Compound  Symmetry  Theory  Remark  E_mix (ref. PdCuSn and AuCuSn, both P4/nmm) [meV/atom]
Sn2Cu2AuPd  No. 74  LAK  doubtful: it includes the strain energy of another functional's geometry  3.789